When tantalum disulfide in No. 42 (relaxed from the Fmm2 structure) is calculated with r2SCAN+D3(BJ), the density of states N(E) averaged over approximately E_F ± 0.4 eV is 0.610 states/eV per atom.

When BaPtPb in P213 (on the lattice of BaPtGe) is calculated with DFT (PBEsol) (remark: doubtful: the average over energy may be far from the value at the Fermi level itself, and can even change the other way), the density of states N(E) averaged over approximately E_F ± 0.4 eV is 0.373 states/eV per atom.

We ran r2SCAN+SOC on Zr2TiPt4Si4 in No. 71 (-1.2% axial strain in the [010] direction) and found that its density of states N(E) averaged over approximately E_F ± 0.4 eV is 0.337 states/eV per atom.

We ran DFT (PBEsol) on MnFeSn in No. 62 and found that its density of states N(E) averaged over approximately E_F ± 0.4 eV is 0.782 states/eV per atom, its near-E_F spin polarization is -36.32 % and its largest single-site spin moment (m_max) is 2.747 Bohr magnetons.